Calculated properties

DFT-PBEsol run on Fe3TiSi2 (P-3m1, trigonal) finished: bulk modulus = 254 GPa
PET-OMAD-S (machine-learned potential) run on Pb3Sn3S2Se4 (P-3m1) finished: bulk modulus = 52 GPa
SevenNet-0 (machine-learned potential) run on RbLiSO4 (F-43m, cubic) finished: bulk modulus = 39 GPa
MACE-MPA-0 (machine-learned potential) run on NaLiCdO2 (C2/m, monoclinic) finished: bulk modulus = 52 GPa
MACE-MPA-0 (machine-learned potential) run on Gd3Sc3TeO12 (R3, rhombohedral) finished: bulk modulus = 134 GPa
Hartree-Fock run on SrGaAlTe4 (P4/nbm) finished: bulk modulus = 21 GPa
DFT (r2SCAN) run on BaCaSi (Pnma, orthorhombic) finished: bulk modulus = 33 GPa
PET-OMat-S (machine-learned potential) run on ScLaYAg (P4mm) finished: bulk modulus = 38 GPa
DFT-PBEsol run on MgCd2BeS4 (Pm, monoclinic) finished: bulk modulus = 64 GPa
PBEsol+U run on CuNO3 (R-3c, rhombohedral) finished: bulk modulus = 63 GPa
PET-OMat-S (machine-learned potential) run on NbW2Ir3 (P4/mmm) finished: bulk modulus = 299 GPa
DFT-PBEsol run on Ca2AgSn (Fm-3m) finished: bulk modulus = 45 GPa